When the (11-20) surface of Ba2NiP in R3m (6.1 Å film) is calculated with r2SCAN meta-GGA, the work function φ is 2.06 eV. When hexagonal Sc4As3Te in #194 is calculated with AM05+SOC, the mean density of states in a window of roughly ±0.4 eV centred on EF is 0.320 states/eV per atom. When triclinic ordered Sn0.25Si0.75 in #1 is calculated with BEEF-vdW (remark: doubtful: it includes the strain energy of another functional's geometry), the ΔEf is 0.28 eV atom⁻¹. We ran r2SCAN meta-GGA on tellurium on the tantalum site in trirutile Ta2VO6 (sublattice concentration 1/8) (remark: not the ground state) and found that its total spin moment ms of the cell is 11 μB and its maximum local spin moment is 2.132 μB. We ran HSE06 hybrid DFT on a neutral N vacancy (next to 4 In, 1 Sc and 1 Y) in YScIn2N4 in I4/mmm (32-atom cell) and found that its calculated energy gap between occupied and unoccupied states is 0.000 eV. When a sheet of Sb3Se4 in R-3m (2 layers) is calculated with HSE06+D3(BJ) (remark: doubtful), the work function φ is 4.50 eV. We ran HSE06 hybrid DFT on a slab cut parallel to the (111) plane of Pd2Ni6N (approximately 8 Å thick, indexed in the ordered unit cell, with Co on the outermost Ni sites) (remark: doubtful) and found that its work function φ is 4.53 eV. We ran r2SCAN meta-GGA on a (100)-oriented marcasite-type osmium ditelluride surface (film thickness 15.8 Å) and found that its work function φ is 4.57 eV.